First-principles data

## SrV3O8 (space group C2/m)
r²SCAN+U results
volumetric mass density: 3.62 g/cm3
decomposition energy (negative if stable): 10 meV atom⁻¹

## SrRhCd (space group Pnma)
r2SCAN results
volumetric mass density: 7.14 g/cm3
decomposition energy (negative if stable): 38 meV atom⁻¹
cohesive energy E<sub>c</sub>: 3.08 eV/atom
D(E<sub>F</sub>): 0.46 per eV per atom